Simulation summary

We ran r²SCAN+rVV10 on HfGe₂MoTe₃O₂F₁₆ in P1 and found that its cell volume per atom is 15.9 Å³/atom.
We ran r2SCAN on Nb₃W₂SiB₂ in Fmm2 and found that its E_form is -0.63 eV atom⁻¹.
We ran r2SCAN on Sr4Sn2RuO10 in P21/c and found that its density is 6.11 g/cm3, its decomposition energy ΔEd (compound minus competing phases) is 23 meV atom⁻¹, its cohesion energy is 5.25 eV atom⁻¹ and its density of states at the Fermi energy is 0.11 per eV per atom.
When ScCoGa in Pnma is calculated with r2SCAN, the density is 6.23 g/cm3, the decomposition energy ΔEd (compound minus competing phases) is 78 meV atom⁻¹, the cohesion energy is 4.30 eV atom⁻¹ and the density of states at the Fermi energy is 0.60 per eV per atom.
We ran r2SCAN on TaIrPd4Pb2 in I4/mmm and found that its cell volume per atom is 19.8 Å³/atom.
When the Y₂AgGaO₅ (101̄0) surface in P31m is calculated with r2SCAN, the VBM depth below vacuum is 4.82 eV.
We ran r²SCAN+U+rVV10 on Co₈AlTi₃TcSi₁₆O₅₁ in P1 and found that its cell volume per atom is 14.8 Å³/atom.
We ran r²SCAN+rVV10 on NaPtGa₂ in P3̄m1 and found that its G is 31 GPa and its modulus of elasticity is 78 GPa.
When AlGeAsO₆ in Pc is calculated with r²SCAN+rVV10, the calculated bandgap is 2.20 eV.
We ran r2SCAN on a dilute Cu solute in Hf4ZrC4N in C2/m and found that its solution energy of Cu relative to its pure element is 2.26 eV, its E_sol(Cu) at the solubility limit is 2.34 eV, its ΔV_rel(Cu) is 10.6 Å^3 and its ΔH_sol(saturation) − ΔH_sol(elemental reference) is 0.08 eV.
When NiPd₃Cu₂In₂ in Fmmm is calculated with r2SCAN, the E_form is -0.31 eV atom⁻¹.
When the CsLi₅Nb₆O₁₂ (0001) surface in P3̄ is calculated with r2SCAN, the VBM depth below vacuum is 1.81 eV.
When Be₂InSi₂N₅ in C2 is calculated with r2SCAN, the G is 136 GPa and the modulus of elasticity is 335 GPa.
We ran r²SCAN+rVV10 on Rb₃₁Ga(BF₄)₂Br₂₄Cl₆ in R3m and found that its self-trapped hole (STH) level above Ev is 2.90 eV and its energy gain upon hole self-trapping is 1.39 eV.
We ran r2SCAN on Sc₂Mg₃Sn₃ in P6₃/mcm and found that its calculated bandgap is 0.00 eV.
When WRu₂Os in Cmcm (slab: large) is calculated with RPBE (remark: −1.19 eV on another face), the RPBE adsorption energy of N is -0.68 eV.
We ran r²SCAN+U+rVV10 on Li₄Ni₉O₁₁ in R3̄m and found that its average surface energy γ_avg of the Wulff particle is 0.80 J/m², its Wulff area ratio A_{hkl}/A_total for the dominant form is 74 % and its Wulff shape elongation is 1.
When Cs₂Zn₂₅Te₂₆ in P4̄m2 is calculated with r²SCAN+rVV10, the E_form is -0.56 eV atom⁻¹.
We ran LAK on Sr32Mg16AlP31 in Cm and found that its cell volume per atom is 27.4 Å³/atom.
We ran r2SCAN on the Zr₃Si₂ (301) surface in P4/mbm and found that its surface energy γ is 2.16 J/m².
When the CaCu5-type ThNi₅ (112̄2) surface is calculated with r2SCAN, the surface energy γ is 2.25 J/m².
We ran r2SCAN on the CuSc₇Zr₈N₁₆ (0001) surface in P3̄m1 and found that its surface energy γ is 1.58 J/m².
When Zn2InAl3Se8 in P-4 is calculated with HSE06, the calculated bandgap is 2.88 eV.
When MnBe2As2 in P-3m1 is calculated with r2SCAN, the compression modulus is 85 GPa.
When KCaAs in P4/nmm is calculated with r2SCAN, the compression modulus is 24 GPa.
When Li₂SiTeSe₂ in Cmc2₁ is calculated with derived from HSE06, and from the study of doping limits (r²SCAN+rVV10, against HSE06's band edges), the energy difference between the n-type and p-type doping limits is 1.52 eV.
When Ga3Mo6N4 in P-6m2 is calculated with r2SCAN, the density is 8.80 g/cm3, the decomposition energy ΔEd (compound minus competing phases) is 96 meV atom⁻¹, the cohesion energy is 5.07 eV atom⁻¹ and the density of states at the Fermi energy is 0.56 per eV per atom.
When LiNbSiO₅ in P2₁/c is calculated with r2SCAN, the density is 3.58 g/cm3, the decomposition energy ΔEd (compound minus competing phases) is -1 meV atom⁻¹ and the cohesion energy is 6.24 eV atom⁻¹.
We ran r2SCAN on the (121) surface of Mn2Ga3 in P4/m (remark: on (121), next to Mn) and found that its r2SCAN activation energy for dissociation of adsorbed H₂O is 1.05 eV, its dissociative adsorption barrier of gas-phase H₂O (r2SCAN) is 0.61 eV and its r2SCAN TS energy for H₂O dissociation relative to the gas-phase molecule and clean surface is 0.61 eV.
When GdIn₁₂Al₃F₂₄ in Fmmm is calculated with HSE06, the calculated bandgap is 3.50 eV.
When CdZn₂F₆ in Pbcn is calculated with HSE06, the calculated smallest direct gap is 5.77 eV and the calculated Eg^SOC is 5.76 eV.
We ran r2SCAN on the Sr₅GaO₂ (010) surface in Cmmm and found that its surface energy γ is 0.42 J/m².